First-principles data

With RPBE//rev-vdW-DF2, we obtain for the CCHCH2CHC/Pt(111) adsorption system (remark: the same calculation in rev-vdW-DF2 missed its lab check) a formation energy w.r.t. CH4(g) + H2(g) of 6.28 eV.
Calculations on Al(hfac)(CH3) adsorbed on Al/Cu-terminated θ-CuAl2(101) (hfac: hexafluoroacetylacetonate) with optB88-vdW//rev-vdW-DF2 (remark: the same calculation in rev-vdW-DF2 missed its lab check) yield an E_form (ref. Al(s), CH4(g), H2O(g), HF(g), H2(g)) of 6.13 eV.
With r²SCAN+rVV10//rev-vdW-DF2, we obtain for COOH on Ir(111) in the presence of preadsorbed EtCp (1.2 ligands/nm²) (1.61 nm² cell) (remark: the same calculation in rev-vdW-DF2 missed its lab check on clean surfaces) a reaction energy to form it from the gases H2O, CH4 and H2 of 0.94 eV.
With RPBE//rev-vdW-DF2, we obtain for adsorbed CHC on the Ni-terminated δ-phase Ni2Si(100) slab (lattice parameters b < a < c) with a preadsorbed Si coverage of 15.3 nm⁻² (1.05 nm² cell) (remark: the same calculation in rev-vdW-DF2 missed its lab check on clean surfaces) a formation energy w.r.t. CH4(g) + H2(g) of 3.55 eV and an adsorption energy difference from the bare surface (positive if weaker) of -0.25 eV.
Calculations on Co(CO)* on Al/Co-terminated CoAl(110) precovered with 5.5 AlCl/nm² (0.91 nm² cell) with rev-vdW-DF2 (remark: this method missed its lab check on clean surfaces) yield a reaction energy to form it from solid cobalt and gaseous CH4, H2O and H2 of 1.20 eV and an adsorption energy difference from the bare surface (positive if weaker) of -0.74 eV.
With optB88-vdW//rev-vdW-DF2, we obtain for Rh(CH2CHCH2)2 adsorbed on Rh(111) with an N precoverage of 3.8 nm⁻² (1.57 nm² cell) (remark: the same calculation in rev-vdW-DF2 missed its lab check on clean surfaces) an E_form (ref. Rh(s), CH4(g), H2(g)) of 5.05 eV.
Calculations on Al(CH3)2ClI adsorbed on Al/Cu-terminated η2-CuAl(001) (axes b < c < a) with optB88-vdW//rev-vdW-DF2 (remark: the same calculation in rev-vdW-DF2 missed its lab check) yield an E_form (ref. Al(s), CH4(g), HCl(g), HI(g), H2(g)) of -3.43 eV.
Calculations on Al(CH3)2ClI adsorbed on the ZrAl3(110) surface, D0₂₃ structure, Al-terminated with rev-vdW-DF2 (remark: this method missed its lab check) yield an E_form (ref. Al(s), CH4(g), HCl(g), HI(g), H2(g)) of -2.71 eV.
With rev-vdW-DF2, we obtain for CH2 on Ru(0001) precovered with C7H11 (2,4-dimethylpentadienyl) at 1.3 per nm² (1.59 nm² cell, dmpd: 2,4-dimethylpentadienyl) (remark: this method missed its lab check on clean surfaces) a formation energy w.r.t. CH4(g) + H2(g) of 0.43 eV.
With HISS, we obtain for a near-interface carbon interstitial in SiO2/4H-SiC(1-100) (1.0 Å into the amorphous SiO2 from interface 1, bonded to 1 C + 1 O at charge +2, bonded to 1 O at charge -2, Fermi level at the VBM of 4H-SiC, against graphite) (remark: one site in one model; includes a wider rearrangement of the stack; its rebonding leaves an atom further out short of a bond; not checked against measurements) a ΔHf (q = +1) of -0.65 eV, a ΔHf (q = 0) of 1.29 eV, a ΔHf (q = -1) of 4.34 eV and a ΔHf (q = -2) of 8.27 eV.
Calculations on SiH2I* on Co/Si-terminated CoSi(100) precovered with 4.3 PF3/nm² (1.17 nm² cell) with RPBE//rev-vdW-DF2 (remark: the same calculation in rev-vdW-DF2 missed its lab check on clean surfaces) yield a reaction energy to form it from the gases SiH4, HI and H2 of -0.32 eV and an adsorption energy difference from the bare surface (positive if weaker) of 1.46 eV.
Calculations on Cl on O's site in amorphous In-Ga-Zn oxide (In:Ga:Zn = 3:2:1) (at an O site originally bonded to Ga at 1.86 Å, Ga at 1.95 Å, In at 2.15 Å, Fermi level at the conduction band minimum, against ½Cl2 and ½O2) with HSE06 (relaxed in HSE06) (remark: a learned potential made the glass; not checked against measurements; one site in one model; includes a lasting rearrangement of the glass) yield a charged-state formation energy (q = +1) of 1.03 eV.
Calculations on interstitial Cl in amorphous Ga-Zn oxide (Ga:Zn = 2:1) (at a site where it rests at charge -1 as a chloride ion, with Cl bonded to Zn at 2.31 Å, Zn at 2.40 Å, Fermi level at the conduction band minimum, against ½Cl2) with HSE06 (relaxed in HSE06) (remark: a learned potential made the glass; not checked against measurements; one site in one model) yield a charged-state formation energy (q = -1) of -1.33 eV.
Calculations on SiH2CH3* on NbSi2(10-12) (Si-terminated) with 9.1 Cl per nm² pre-adsorbed (1.53 nm² cell) with r²SCAN+rVV10//rev-vdW-DF2 (remark: the same calculation in rev-vdW-DF2 missed its lab check on clean surfaces; the surface itself rearranges; the layer rearranges into a higher form than its reference, and a lower one may exist; the layer has a lower arrangement that the search missed; the search may have missed a lower arrangement of the layer; may include a further rebuilding of the surface) yield a reaction energy to form it from the gases CH4, SiH4 and H2 of 0.34 eV and an adsorption energy difference from the bare surface (positive if weaker) of 1.22 eV.
Calculations on SiCl adsorbed on Si-terminated tetragonal WSi2(112) precovered with 12.1 O per nm² (1.24 nm² cell) with RPBE//rev-vdW-DF2 (remark: the same calculation in rev-vdW-DF2 missed its lab check on clean surfaces; the surface itself rearranges; the layer rearranges into a higher form than its reference, and a lower one may exist; an adsorbed state may be short-lived; may include a further rebuilding of the surface) yield a reaction energy to form it from the gases SiH4, HCl and H2 of 0.05 eV and an adsorption energy difference from the bare surface (positive if weaker) of 0.70 eV.
Calculations on H_i close to the Si(111)–Si3N4 boundary (0.3 Å into the Si from interface 1, bonded to 1 N at charge +1, bonded to 1 Si at charge -1, Fermi level at the VBM of Si, against H2 molecules) with DFT (r2SCAN) (remark: one site in one model; not checked against measurements) yield a ΔHf (q = 0) of 0.91 eV and a ΔHf (q = -1) of 1.98 eV.
With DFT (r2SCAN), we obtain for a-In-Ga-Zn-O (In:Ga:Zn = 2:1:2) containing an O_i defect (mean over sites, Fermi level at the conduction band minimum, against ½O2) (remark: a learned potential made the glass; not checked against measurements, and a related check on crystals missed) a charged-state formation energy (q = -2) of -0.53 eV.
Calculations on near-interfacial O_i defect in an a-SiO2/a-InGaZnO4 stack (4.7 Å into the amorphous InGaZnO4 from interface 1, bonded to 1 In + 1 O + 1 Zn at charge +2, bonded to 1 Ga + 1 In + 1 Zn at charge -2, Fermi level at the VBM of amorphous InGaZnO4, against O2 molecules) with HISS (remark: one site in one model; not converged with the cell's size; its depth differs with its charge; not checked against measurements) yield a ΔHf (q = +1) of -0.67 eV.
With DFT (r2SCAN), we obtain for a Ga vacancy near the interface of SiO2 on the polar faces of GaN (3.9 Å into the GaN from interface 2, the N face, (000-1), of GaN against SiO2, at a site bonded to 4 N, Fermi level at the VBM of GaN, against α-Ga) (remark: one site in one model; not converged with the cell's size; an unsure charge correction; not checked against measurements) a ΔHf (q = -3) of 11.14 eV.
Calculations on SiH2Cl on silicon-terminated tetragonal MoSi2(112) with a pre-existing (CH3)3CN coverage of 2.4 per nm² (1.65 nm² cell) with r²SCAN+rVV10//rev-vdW-DF2 (remark: the same calculation in rev-vdW-DF2 missed its lab check on clean surfaces) yield a reaction energy to form it from the gases SiH4, HCl and H2 of -1.44 eV.
Calculations on vacant O site in amorphous Sn–Zn oxide (Sn:Zn = 2:1) (mean over 3 sites with 3 Sn around the O site, Fermi level at the conduction band minimum, against ½O2) with hybrid DFT (HSE06) (remark: a learned potential made the glass; not checked against measurements; some of its traps are shallow in r2SCAN, and may ionise in a larger cell) yield a charged-state formation energy (q = 0) of 3.23 eV.
Calculations on an O vacancy near the interface of amorphous Al2O3 on single-layer MoS2 (4.8 Å into the amorphous Al2O3 from interface 2, at a site bonded to 3 Al, Fermi level at the VBM of monolayer MoS2, against O2 molecules) with HSE06+D3(BJ) (remark: one site in one model; a lower structure may be missing; not checked against measurements) yield a ΔHf (q = +2) of 0.74 eV.
With RPBE//rev-vdW-DF2, we obtain for SiFI2 adsorbed on Si/Ti-terminated Ti5Si3(0001) (remark: the same calculation in rev-vdW-DF2 missed its lab check; the program warned about an electronic state) an E_f (vs. HF(g), SiH4(g), HI(g), H2(g)) of -3.92 eV.
Calculations on CH2CH2OH on acac-precovered Mo(110) (2.3 acac/nm²) (1.75 nm² cell, acac: acetylacetonate) with optB88-vdW//rev-vdW-DF2 (remark: the same calculation in rev-vdW-DF2 missed its lab check on clean surfaces; the layer has a lower arrangement that the search missed) yield a reaction energy to form it from the gases CH4, H2O and H2 of 1.28 eV.